First-principles data

When a vacuum-separated HfO$_2$ (100) slab containing 8 cation planes and constructed from the non-centrosymmetric orthorhombic structure (space group Pca2_1) (polar axis along c, clean surfaces) is calculated with r2SCAN+rVV10 (remark: not checked against measurements), the ECN of cation layer 1 from each surface, averaged over the two sides is 4.9, the ECN of cation layer 2 from each surface, averaged over the two sides is 6.3, the ECN of cation layer 3 from each surface, averaged over the two sides is 6.6 and the ECN of cation layer 4 from each surface, averaged over the two sides is 6.7.